r2SCAN+rVV10 gives anatase TiO2 with 2 Gd for Ti and 1 O vacancy in 12 formula units (lowest arrangement found, stress-free, space group P1) (remark: not checked against measurements; the anatase cell is partly reconstructed) an average Ti–ligand bond length of 1.915 angstrom, an ECN of Ti of 5.1, an average Gd–ligand bond length of 2.321 angstrom and an ECN of Gd of 6.8.
r2SCAN+rVV10 predicts that Ca-substituted rutile TiO2 (8-f.u. supercell, 2 Ca_Ti, 2 oxygen vacancies) (lowest arrangement found, stress-free, space group Ima2) (remark: not checked against measurements; the rutile cell is probably only metastable; the rutile cell is partly reconstructed) has an average Ti–ligand bond length of 1.884 angstrom, a shortest nearest-neighbour bond length at Ti sites of 1.783 angstrom, an ECN of Ti of 4.7, a largest Ti displacement magnitude u_max from ideal positions of 0.51 angstrom, an average Ca–ligand bond length of 2.363 angstrom and a shortest nearest-neighbour bond length at Ca sites of 2.300 angstrom.